2H-BaNiO3 [P63/mmc], -1% uniaxial strain along [0001] by r2SCAN (remark: without LO-TO splitting) => top optical phonon 658 cm⁻¹